First-principles data

crystal & symmetry & system & method & remark & result \\
\hline
rhombohedral Ta$_{5}$Nb$_{2}$C$_{7}$ & R$\bar{3}$m & - & HSE12s & - & density of states within about 0.4 eV of the Fermi level 0.277 states/eV per atom \\
orthorhombic lanthanum titanium trioxide & Pnma & Cd$_\text{La}$, 25% Cd-doped & r²SCAN+D3(BJ) & - & density of states within about 0.4 eV of the Fermi level 0.434 states/eV per atom \\
orthorhombic RuN$_{2}$ (ruthenium dinitride) & Pnnm & Mo$_\text{Ru}$, 1 of 8 replaced & optPBE-vdW & - & density of states within about 0.4 eV of the Fermi level 0.413 states/eV per atom \\
trigonal InBi$_{4}$Te$_{7}$ & P$\bar{3}$m1 & neutral v$_\text{Te}$ (site 3 of 4), 36 atoms per supercell & HSE06+D3(BJ) & - & density of states within about 0.4 eV of the Fermi level 0.243 states/eV per atom \\
cubic WRh$_{7}$ & Fm$\bar{3}$m & neutral W$_\text{Rh}$ (next to 12 Rh), 32 atoms per supercell & WC & - & density of states within about 0.4 eV of the Fermi level 1.028 states/eV per atom \\
Co3Ag2Cu3 & Cm & - & r2SCAN meta-GGA & - & density of states within about 0.4 eV of the Fermi level 0.599 states/eV per atom; spin polarisation near the Fermi level -56.29 %; largest spin moment on one atom 2.045 μB \\
tetragonal Sr$_{2}$PdGa$_{10}$ & I4/mmm & Ba$_\text{Sr}$, 1 of 4 replaced & r2SCAN meta-GGA & - & density of states within about 0.4 eV of the Fermi level 0.273 states/eV per atom \\
SnSiGe2 & P3m1 & neutral Si-on-Ge antisite (site 4 of 4), 32-atom cell & HSEsol & - & density of states within about 0.4 eV of the Fermi level 0.140 states/eV per atom \\
Hf2Ti3CN4 & I4mm & Zr substituting for Hf (next to 1 C and 5 N), 10% Zr & r2SCAN meta-GGA & - & density of states within about 0.4 eV of the Fermi level 0.358 states/eV per atom \\
tetragonal PdCu$_{4}$ & P4$_{2}$/m & - & GGA-PBEsol & - & density of states within about 0.4 eV of the Fermi level 0.318 states/eV per atom \\
monoclinic HfTiMoSi$_{6}$ & P2 & - & optPBE-vdW & - & density of states within about 0.4 eV of the Fermi level 0.294 states/eV per atom \\
orthorhombic CaCuAl & Pnma & - & r2SCAN meta-GGA & - & density of states within about 0.4 eV of the Fermi level 0.371 states/eV per atom \\
triclinic La$_{3}$SnO$_{3}$ & P$\bar{1}$ & - & r2SCAN meta-GGA & doubtful & density of states within about 0.4 eV of the Fermi level 0.208 states/eV per atom \\
monoclinic Ta$_{3}$WS$_{7}$Se & Cm & neutral S$_\text{i}$, 36 atoms per supercell & HSE06 hybrid DFT & - & density of states within about 0.4 eV of the Fermi level 0.405 states/eV per atom \\
rhombohedral SrCa$_{3}$Rh & R$\bar{3}$m & - & HSE06 hybrid DFT & - & density of states within about 0.4 eV of the Fermi level 0.631 states/eV per atom \\
SrLa3Ti4O12 & Pmm2 & neutral La vacancy (site 1 of 3), 40-atom cell & r²SCAN+SOC & - & density of states within about 0.4 eV of the Fermi level 0.278 states/eV per atom \\
Sc3NiAu2 & P4/mmm & - & GGA-PBEsol & - & density of states within about 0.4 eV of the Fermi level 0.797 states/eV per atom \\
rhombohedral CaPdCuZn & R3m & - & WC & - & density of states within about 0.4 eV of the Fermi level 0.410 states/eV per atom \\
orthorhombic PbSiGe$_{2}$ & Amm2 & - & HSE06 hybrid DFT & - & density of states within about 0.4 eV of the Fermi level 0.049 states/eV per atom \\
Ta3Nb2VC6 & P3m1 & - & HSE06 hybrid DFT & - & density of states within about 0.4 eV of the Fermi level 0.279 states/eV per atom \\
Y2Ir3NiAl4 & P-4m2 & neutral Ni-on-Y antisite, 30-atom cell & HSE06 hybrid DFT & - & density of states within about 0.4 eV of the Fermi level 0.383 states/eV per atom \\
rhombohedral V$_{3}$C$_{2}$ & R$\bar{3}$c & neutral H$_\text{i}$, 40 atoms per supercell & r2SCAN meta-GGA & - & density of states within about 0.4 eV of the Fermi level 0.537 states/eV per atom \\
tetragonal LaPd$_{4}$In$_{2}$ & I4/mmm & - & GGA-PBEsol & - & density of states within about 0.4 eV of the Fermi level 0.431 states/eV per atom \\
tetragonal Ti$_{3}$TaRu$_{2}$ & P4/mmm & - & r²SCAN+SOC & - & density of states within about 0.4 eV of the Fermi level 0.610 states/eV per atom \\
Ir6InAl & P4/mmm & neutral Al-on-Ir antisite (next to 4 Al and 8 Ir), 32-atom cell & HSE06 hybrid DFT & - & density of states within about 0.4 eV of the Fermi level 0.696 states/eV per atom \\
orthorhombic La$_{4}$PdAg$_{3}$ & Pmm2 & neutral v$_\text{La}$ (next to 6 Ag and 1 Pd), 32 atoms per supercell & HSE06 hybrid DFT & - & density of states within about 0.4 eV of the Fermi level 0.756 states/eV per atom \\
rhombohedral CrSb$_{3}$S$_{8}$ & R$\bar{3}$m & - & r²SCAN+rVV10 & - & density of states within about 0.4 eV of the Fermi level 0.283 states/eV per atom; spin polarisation near the Fermi level -9.22 %; largest spin moment on one atom 2.707 μB \\
Hf3Ni7 & P-1 & Ti substituting for Hf (12-fold site), 16.7% Ti & GGA-PBEsol & - & density of states within about 0.4 eV of the Fermi level 0.701 states/eV per atom \\
hexagonal ZrWMo$_{2}$S$_{8}$ & P$\bar{6}$m2 & neutral v$_\text{S}$ (site 2 of 4), 36 atoms per supercell & rVV10 & - & density of states within about 0.4 eV of the Fermi level 0.187 states/eV per atom \\
trigonal GaGeSb & P$\bar{3}$m1 & - & GGA-PBEsol & - & density of states within about 0.4 eV of the Fermi level 0.100 states/eV per atom \\
hexagonal NbS$_{2}$ (niobium disulfide) & P$\bar{6}$m2 & - & r2SCAN meta-GGA & - & density of states within about 0.4 eV of the Fermi level 0.702 states/eV per atom \\
tetragonal MnRh$_{2}$In & P4/mmm & with -1% equibiaxial strain applied parallel to (001) & GGA-PBEsol & - & density of states within about 0.4 eV of the Fermi level 0.625 states/eV per atom; spin polarisation near the Fermi level 63.92 %; largest spin moment on one atom 3.520 μB \\